Hf1 Nb1 Ti4 (P2$_{1}$/m) was studied in r²SCAN, where its electric field gradient V$_{zz}$ at Hf equals -6.00 ×10²¹ V/m², its η of the EFG at Hf equals 0.18, its Hf quadrupolar coupling magnitude equals 489 MHz, its highest NQR transition frequency for Hf equals 104 MHz, its electric field gradient V$_{zz}$ at Nb equals 4.95 ×10²¹ V/m² and its η of the EFG at Nb equals 0.35. Within r²SCAN, Ba2 O6 Pd1 Sc1 (Fm$\bar{3}$m) is found to have an ε$_{1}$ at 633 nm of 6.6 and an ε$_{2}$ at 633 nm of 1.2. Ca2LaRhO6 (P21/c) was studied in r²SCAN, where its magnetic moment equals 0.20 μB/atom. Within r²SCAN, YCu4P2 (P42/mnm) is found to have an electric field gradient V$_{zz}$ at Y of -1.12 ×10²¹ V/m², a η of the EFG at Y of 0.39, an electric field gradient V$_{zz}$ at Cu of -0.23 ×10²¹ V/m², a η of the EFG at Cu of 0.87, a Cu quadrupolar coupling magnitude of 1.23 MHz and a highest NQR transition frequency for Cu of 0.686 MHz. Within r²SCAN, Fe4 Rh1 V1 (F$\bar{4}$3m) is found to have a d$_{NN}$(Fe–Fe) of 2.38 Å, a NN Fe–Rh separation of 2.79 Å and a NN V–Fe separation of 2.79 Å. Within r²SCAN, Ga1 Ir3 Y2 (P6$_{3}$/mmc) is found to have a modulus of rigidity (G) of 72.0 GPa, an elastic modulus of 190 GPa, a Poisson's ratio (μ) of 0.32, a mass density of 12.8 g/cm3, a modulus of hydrostatic compression of 176 GPa and a universal elastic anisotropy index of 0.60. Within r²SCAN, Ag1 Au1 F7 (Pnma) is found to have an electron DOS mass m$_{de}$ of 8.9 mₑ, a conduction-band effective DOS at 300 K of 6.7e+20 cm⁻³, a CB1–CB2 separation within the CBM spin channel of 0.00 eV, a hole mass of 2.8 mₑ, a hole DOS effective mass of 5.7 mₑ and a valence-band effective DOS at 300 K of 3.4e+20 cm⁻³. Al2 Br8 Co1 (C2/m) was studied in HSE06, where its theoretical band gap equals 3.71 eV. Li1 Na3 Ni1 O6 Se1 (C2) was studied in r2SCAN+U, where its Ni atomic magnetic moment μ(Ni) equals 1.68 μB. Ba6 O2 Rh1 (P$\bar{1}$) was studied in r2SCAN+rVV10, where its volume per atom equals 43.9 Å³/atom. Within r²SCAN, Na2BaCuF8 (P-1) is found to have a volume per atom of 13.0 Å³/atom. Bi3 Mg1 Pd12 (P4/mmm) was studied in r²SCAN, where its elastic modulus c$_{11}$ equals 195 GPa, its elastic modulus c$_{12}$ equals 116 GPa, its elastic modulus c$_{13}$ equals 120 GPa, its elastic modulus c$_{33}$ equals 181 GPa, its elastic modulus c$_{44}$ equals 57.1 GPa and its elastic modulus c$_{66}$ equals 50.2 GPa. Yb1 Zn11 (I4$_{1}$/amd) was studied in r²SCAN, where its spectral width of the hyperbolic regime equals 0.00 eV and its mean interband ε″ (800–2500 nm) equals 58. Within r2SCAN shifted to the HSE06 gap, Hg1 P2 (P4$_{3}$2$_{1}$2) is found to have a theoretical energy difference ΔE (absorption onset minus band gap) of 0.17 eV, a direct absorption onset at α = 10 μm⁻¹ of 2.28 eV, a direct contribution to the absorption coefficient at 589 nm of 1.7 per μm and an ideal solar cell efficiency η (thickness L = 0.5 μm, direct absorption) of 20.8 %. PtGa2Al (Cmcm) was studied in r²SCAN, where its Pt 5d partial density of states at the Fermi level per eV per Pt atom equals 0.14, its Ga 4s partial density of states at the Fermi level per eV per Ga atom equals 0.043, its Ga 4p partial density of states at the Fermi level per eV per Ga atom equals 0.23 and its Al 3p partial density of states at the Fermi level per eV per Al atom equals 0.18. Within r2SCAN+U, F6 Np1 Rb1 Tl1 (P$\bar{3}$1c) is found to have a magnetic moment of 0.33 μB/atom. La2MgGaN (P4/mmm) was studied in r²SCAN, where its electric field gradient V$_{zz}$ at La equals -21.3 ×10²¹ V/m², its η of the EFG at La equals 0.37, its La quadrupolar coupling magnitude equals 106 MHz, its highest NQR transition frequency for La equals 22.4 MHz, its electric field gradient V$_{zz}$ at Mg equals -3.44 ×10²¹ V/m² and its η of the EFG at Mg equals 0.00. Within r2SCAN+rVV10, Ir-193 Moessbauer spectrometry of Ir1 Rh1 Sr6 (C2/m) is found to have a δ$_{IS}$ (Ir, rel. to Ir metal) of 2.77 mm/s. Within r²SCAN, Ru-99 Moessbauer spectrometry of Ni2 Ru1 Y4 (C2/m) is found to have a δ$_{IS}$ (Ru, rel. to Ru metal) of 0.23 mm/s, a nuclear quadrupole coupling constant of ruthenium of -0.61 mm/s, an electric field gradient V$_{zz}$ at Ru of -7.91 ×10²¹ V/m² and a η of the EFG at Ru of 0.82. Br4 Hg1 Na4 (I4/m) was studied in r2SCAN+rVV10, where its mean Bader charge on sodium atoms equals 0.87 e, its mean Bader charge on mercury atoms equals -0.03 e and its mean Bader charge on bromine atoms equals -0.86 e. Na1 O8 Tl1 W2 (P2/c) was studied in r²SCAN, where its NN W–O separation equals 1.73 Å, its NN Tl–O separation equals 2.16 Å and its NN Na–O separation equals 2.34 Å. Sb-121 Moessbauer spectrometry of Ca4 Sb3 (Pbam) was studied in r2SCAN+rVV10, where its mean isomer shift δ with respect to InSb equals 1.10 mm/s. Within r2SCAN+U+rVV10, F6 H8 Mo1 N2 (P$\bar{3}$m1) is found to have a formation enthalpy of -1.52 eV atom⁻¹. C2H8N8O6 (P-1) was studied in r2SCAN+rVV10 shifted to the HSE06 gap, where its theoretical energy difference ΔE (absorption onset minus band gap) equals 0.01 eV, its direct absorption onset at α = 10 μm⁻¹ equals 2.81 eV, its direct contribution to the absorption coefficient at 589 nm equals 0.00 per μm and its ideal solar cell efficiency η (thickness L = 0.5 μm, direct absorption) equals 9.9 %.